| Compound | Symmetry | System | Theory | Remark | Result |
|---|---|---|---|---|---|
| reactant complex of the gas-phase abstraction Ru(CH2CHCH2)2(cod) + H → Ru(cyclo[CH2CH2CHCHCH2CHCHCH])(CH2CHCH2)2 + H2 | - | doublet; cod: 1,5-cyclooctadiene | PW6B95-D3(BJ)//ωB97X-D3(BJ) | not checked against measurements | enthalpy at 298 K relative to the separated reactants -63.9 kJ/mol |
| initially clean amorphous Al2O3 with 14.4 O atoms per nm² replaced by S | - | reaction O(surface) + 1/2 S2(g) → S(surface) + 1/2 O2(g), in-plane supercell area: 1.11 nm2 | RPBE//r2SCAN+rVV10 | not checked against measurements; a rebuilt layer, which a real surface needn't reach; one patch of a glass that a learned potential made; the slab may be too thin | mean reaction energy (from zero up to this coverage) 2.31 eV |
| Sc/Mo co-doped tetragonal Hf0.5Zr0.5O2 (P42/nmc) with 12.5% Sc and 6.25% Mo on the cation sites | - | cell and ions relaxed to zero stress, single Hf13Zr13Sc4Mo2O64 SQS cell | r2SCAN+rVV10 | - | effective coordination number of Mo 4.2; mean bond length of Mo 1.816 Å; effective coordination number of O 3.2; mean bond length of O 2.107 Å |
| α-cristobalite SiO2(101) surface with 4.9 single silanol groups per nm² | - | band of the antisymmetric C-H stretch of CH2 bonded to two C (one mode per cell) at the reacting site after the step Ru(chd)(CO)3 → Ru(chd)(CO)2* + CO (chd = 1,3-cyclohexadiene), slab model with a cell area of 1.6 nm² | rev-vdW-DF2 | the product may have lower forms | mean length of the stretching bonds 1.103 Å |
| Ca-Hf co-doped wurtzite GaN with 8.33% Ca and 8.33% Hf on the cation sites | - | film orientation (0001), -2% biaxial strain, single quasi-random Ga40Ca4Hf4N48 supercell, lowest unconstrained path located for switching 48 formula units | r2SCAN+rVV10 | - | volume per cation site (at the transition state) 23.92 Å³; c/a ratio (at the transition state) 1.690; calculated band gap (at the transition state) 1.75 eV |
| the reaction SiHCl3* → SiHCl2* + Cl* on Si-terminated CoSi2(111) precovered with 3.4 (EtCp) per nm² | - | 1.49 nm² cell | RPBE//rev-vdW-DF2 | the layer has a lower arrangement that the search missed; the barrier may be too high, as the path starts above the reactants' lowest state; the barrier may be too low, as DFT didn't follow the whole path; the reactant is unbound in this method, so this means little | activation barrier from the adsorbed reactant 1.91 eV |
| P–O scission by HF(aq) in PO(OH)2-OPO(OH)2 (PSG cluster model) | - | plus 3 explicit H2O, etchant conc. 1 M, proceeding associatively on a path other than the lowest found | LC-ωPBE-D3(BJ)/SMD//B3LYP-D4 | this method missed its lab check; rough, as a constrained structure stands in for a saddle | Gibbs energy barrier at 25 °C (largest rise from the reactants or any minimum reached first) 92.8 kJ/mol |
| amorphous oxide with a metal composition of In:Ga:Zn = 1:4:1 | - | O atom (bonded to 3 In and 1 Ga; 3.62 Å from the defect) at an O vacancy (charge 0; the missing O was bonded to 1 In, 2 Ga and 1 Zn; nearest metals Ga at 1.5 Å, Zn at 1.8 Å, In at 2.3 Å, Ga at 2.8 Å and Zn at 3.1 Å) | r2SCAN meta-GGA | such values missed their lab check; a learned potential made the glass | quadrupole coupling C_Q of ¹⁷O 3.42 MHz; field-gradient asymmetry η 0.71 |
| m-zirconium dioxide | - | chlorine-on-oxygen substitution complexed with a fluorine-on-oxygen substitution (ClO–FO), +1 charge state, spin-1/2, at O sites with 3 and 3 Zr neighbors at average distances of 2.09 and 2.09 Å respectively, near-C1 symmetry | r2SCAN on HSE06 geometries | - | net spin on all the Cl atoms 0.02 electrons; net spin on all the F atoms 0.03 electrons; net spin on all the O atoms 0.24 electrons; net spin on all the Zr atoms 0.70 electrons |
| decomposition of surface-bound Ru(cyclo-CCHCHCHCHCH) to adsorbed Ru and adsorbed cyclo-CCHCHCHCHCH on ruthenium (10-11) | - | - | harmonic transition-state theory on optB88-vdW//rev-vdW-DF2 | the same calculation in rev-vdW-DF2 missed its lab check on barriers; an adsorbate's ring lies on the surface, and has nearly left its metal | log10 of the forward rate constant in s⁻¹ (200 °C) 8.2; log10 of the forward rate constant in s⁻¹ (300 °C) 9.1; log10 of the forward rate constant in s⁻¹ (400 °C) 9.7 |
| heavily fluorine-doped GaN (P63mc, 2.78% of the nitrogen replaced, 1.2×10²¹ dopant atoms/cm³) | - | periodic charge-neutral dopants, lattice of the undoped crystal from r2SCAN, site point group m, no spin-orbit coupling | LAK on r2SCAN geometries | not checked against measurements; another form is close in energy, and other methods may prefer it; the conduction band edge is ill-defined | shift on doping of the lowest level into which the conduction band edge splits -1.782 eV; spectral weight of the lowest level into which the conduction band edge splits 20 %; shift on doping of the second-lowest level into which the conduction band edge splits 0.359 eV; spectral weight of the second-lowest level into which the conduction band edge splits 76 % |
| H_O (one H on an O site) in amorphous In-Si-Zn oxide with In:Si:Zn = 3:1:2 | - | mean value over the sites | HISS | a learned potential made the glass; not checked against measurements | reaction energy per H of filling the vacancy from H2 gas (negative if favourable) (charge 0 when empty and +1 when filled, Fermi level at the conduction band minimum) -0.04 eV; reaction energy per H of filling the vacancy from H2 gas (negative if favourable) (charge +2 when empty and +1 when filled, Fermi level at the conduction band minimum) -0.97 eV |
| niobium nitride | P-6m2, hexagonal | cadmium diffusion via vacancies, Nb-site substitutional–vacancy pair, vacancy also on the Nb site | RPBE on r2SCAN geometries | not checked against measurements; activation energies built on it missed their lab check | migration barrier (within the (001) plane) 2.99 eV; upper bound on the migration barrier (in all three dimensions) 3.40 eV; top of the highest hop in which the guest moves (above the lowest guest-vacancy pair) 1.26 eV |
| N replacing O near the interface of an amorphous HfO2 layer on amorphous InGa3Zn2O8 | - | 1.9 Å into the amorphous HfO2 from interface 1, at a site bonded to 3 Hf + 1 Zn, Fermi level at the VBM of amorphous InGa3Zn2O8, against N2 molecules and O2 molecules | HISS | one site in one model; includes a wider rearrangement of the stack; not converged with the cell's size; not checked against measurements | formation energy (charge +5) -10.75 eV; formation energy (charge +4) -8.44 eV; formation energy (charge +3) -4.79 eV |
| gaseous TiCl3(dmp) | - | name: trichloro(3-dimethylaminopropyl)titanium | binary-encounter-Bethe (BEB) theory on G0W0 levels//ωB97X-D3(BJ) | not checked against measurements | total electron-impact ionization cross section at 10 eV 0.0386 Å²; total electron-impact ionization cross section at 12 eV 0.867 Å²; total electron-impact ionization cross section at 15 eV 4.58 Å²; total electron-impact ionization cross section at 20 eV 11.6 Å²; total electron-impact ionization cross section at 30 eV 21.5 Å²; total electron-impact ionization cross section at 50 eV 29.3 Å² |
| subsurface interstitial N under the Mo(111) surface | - | the most weakly bound atom of an adsorbed layer of 5.8 N atoms/nm² (3 per cell), with the others left on the surface, most stable site 2.15 to 4.3 Å deep | rev-vdW-DF2 | this method missed its lab check on pure metals | energy relative to N on the surface 1.44 eV |
| amorphous oxide with a metal composition of In:Ga:Zn = 1:3:2 | - | In atom (bonded to 5 O; 2.82 Å from the defect) at interstitial H (charge -1; as a hydroxyl; nearest metals Ga at 2.4 Å, Ga at 2.7 Å, Ga at 2.7 Å, Zn at 2.7 Å and Zn at 2.7 Å) | LAK on r2SCAN geometries | such values missed their lab check, which had only other elements; a learned potential made the glass; metals trap two of the electrons, and in HSE06 such forms are almost never as stable as charge +1; includes a lasting rearrangement of the glass | quadrupole coupling C_Q of ¹¹⁵In -108 MHz |
| added boron atom in amorphous TaN | - | one simulation cell, top saddle of the lowest-energy percolating diffusion path, with N at 1.39 Å and Ta at 2.13, 2.33, 2.36 Å, ZPE neglected | r2SCAN meta-GGA | not checked against measurements; for H in metallic glasses such barriers are mostly above the measured ones; a learned potential made the glass | activation energy of permeation (per atom, from α-rhombohedral B) 2.69 eV |
| Ge4SSe3 | P-1, triclinic | hydrogen interstitial (H_i), chemically ordered alloy | HSE06 hybrid DFT | a lower state may be missing | highest stable charge 1 e; lowest stable charge -1 e |
| zirconium diboride | P6/mmm, hexagonal | interstitial platinum diffusion | PBEsol on r2SCAN geometries | not checked against measurements; may not be converged with the cell's size; a lower path may be missing | solution energy at the highest saddle (against bulk Pt) 11.74 eV |
| Zn/Sb co-substituted rutile TiO2 (2 Zn and 4 Sb per 12 f.u., each replacing one Ti) | - | lowest arrangement found, stress-free, space group Cmmm, the ideal rutile cell's axes a ≤ b, single domain at 0 K and fixed strain | DFT-LDA | the same calculation in r2SCAN+rVV10 missed its lab check; undoped rutile TiO2 comes out much too soft | mean static permittivity 27.5; static permittivity along a 22.8; static permittivity along b 22.8; static permittivity along c 36.8 |
| SiHMe3 adsorbed on aminated monoclinic HfO2(001), with 3.8 bridging NH2 and 3.8 bridging OH per nm² | - | adsorbed without dissociation, 0.95/nm² | r2SCAN+rVV10 | the surface is metastable, as it has a lower form | deformation energy of the surface 0.05 eV; deformation energy of the adsorbate 0.04 eV; interaction energy of the deformed adsorbate and surface -0.69 eV; nonlocal dispersion term of the adsorption energy -0.37 eV |
| the gas-phase ligand exchange NbH3F2 + AlH3 → NbH4F + AlH2F | - | - | collision-limit rate theory on ωB97M-V//ωB97X-D3(BJ) | not checked against measurements; no saddle was found, and the real rate may be far lower; the pair may be trapped as a complex | log10 of an upper bound on the reaction probability per collision (100 °C, high-pressure limit) -4.6; log10 of an upper bound on the reaction probability per collision (200 °C, high-pressure limit) -3.3; log10 of an upper bound on the reaction probability per collision (300 °C, high-pressure limit) -2.5; log10 of an upper bound on the reaction probability per collision (400 °C, high-pressure limit) -2.0 |
| ruthenium aluminide | Pm-3m, cubic | lanthanum diffusion via vacancies, La_Ru + V_Ru start, lowest-energy pair with La on the Al site, rich limits from the elemental phases or spontaneous vacancy formation, competing phases ignored | r2SCAN meta-GGA | this method missed its lab check; an upper bound; diffusion in real samples may be far faster | activation energy of diffusion with equilibrium vacancies (Ru-rich) 3.69 eV; activation energy of diffusion with equilibrium vacancies (Al-rich) 2.27 eV |
| 2Al+1Ga-backed N dangling-bond trap near Si3N4 on polar-face Al0.25Ga0.75N | - | 0.8 Å into the Al0.25Ga0.75N from interface 2, the N face, (000-1), of Al0.25Ga0.75N against Si3N4, total charge 0, reaction: N• + H2 → N-H + H | r2SCAN+rVV10 | one path at one site in one model; not checked against measurements | reaction energy from separated reactants to separated products -0.11 eV |
| single Mo atom adsorbed on monolayer 1T-PtSe2 | - | - | r2SCAN+rVV10 | - | distance to the nearest Se atom (at the easiest hop's saddle) 2.41 Å; height above the clean surface's outermost atom (at the easiest hop's saddle) 0.99 Å; Bader charge (at the easiest hop's saddle) 0.86 e; magnitude of its Hirshfeld spin moment (at the easiest hop's saddle) 3.37 μB |
| HZO | Pc, monoclinic | aluminum-on-zirconium substitution complexed with an yttrium-on-zirconium substitution (AlZr–YZr), polar orthorhombic phase, Hf and Zr in alternate (001) planes, charge -1, spin 1/2, about C1 symmetry, nucleus: Zr with 7 O at 2.06 to 2.25 Å, 3.6 Å from the atom with the most spin | DD-PBE0 on HSE06 geometries | this charge is never the stable one; the isotropic part lacks core polarization | axial ⁹¹Zr hyperfine coupling b (A∥ = a + 2b) -0.30 MHz |
| the reaction Ir(acac)(CO)2* → Ir(CO)2* + acac* on Ir(111) precovered with 23.0 B per nm² | - | 1.61 nm² cell, acac: acetylacetonate | harmonic transition-state theory on rev-vdW-DF2 | this method missed its lab check on clean surfaces' barriers; the layer has a lower arrangement that the search missed; the search may have missed a lower arrangement of the layer; DFT didn't follow the whole path; may be too fast, as any rise to the separated fragments isn't counted | log10 of the forward rate constant in s⁻¹ (200 °C) 6.7; log10 of the forward rate constant in s⁻¹ (300 °C) 8.0; log10 of the forward rate constant in s⁻¹ (400 °C) 8.9; log10 of the reaction probability per collision from the gas (300 °C) 0.0 |
| near-interface In vacancy in Al2O3/In0.5Ga0.5As(110) | - | interface 2 (lower In0.5Ga0.5As (110) vs Al2O3), 7.0 Å into In0.5Ga0.5As, site with 4 As bonds | HSE06 hybrid DFT | one site in one model; the defect moves or rebonds away from this site; this method missed its lab check; includes rebonding | mass-weighted displacement ΔQ between the charge states (+3/+1) 33.5 amu^½ Å |
| amorphous oxide of In and Zn in the atomic ratio 1:5 | - | Zn atom (bonded to 4 O; 3.91 Å from the defect) at interstitial H (charge +1; as a hydroxyl; nearest metals Zn at 2.3 Å, Zn at 2.3 Å, Zn at 2.6 Å, Zn at 2.6 Å and Zn at 2.7 Å) | r2SCAN meta-GGA | not checked against measurements; a learned potential made the glass; without the cell's charged background, about 0.2 eV higher per unit of positive charge; with the core hole its sign may differ | initial-state Zn 1s binding-energy shift (relative to its element's mean in the defect-free film) -0.36 eV; initial-state Zn 1s binding-energy shift (relative to the same atom without the defect) -0.04 eV |
| rutile germania | P42/mnm, tetragonal | gold-on-germanium substitution (AuGe), charge -1, spin 1, about D2h symmetry, nucleus: Ge with 6 O at 1.84 to 1.91 Å, 3.44 Å from the atom with the most spin, mean of 4 alike | r2SCAN on HSE06 geometries | - | quadrupole coupling eQVzz/h of ⁷³Ge 10.4 MHz; net spin on the atom (in its Voronoi cell) 0.002 electrons |
| near-interface Ge dangling bond (three O neighbours) with an extra H, GeO2 on Ge(110) | - | 2.0 Å deep in a-GeO2, measured from interface 2 | HSE06 hybrid DFT | one site in one model; a lower structure may be missing; not checked against measurements | passivation reaction energy (negative if exothermic) exchanging atoms with H2 molecules (Fermi level at mid-gap of Ge) -1.16 eV |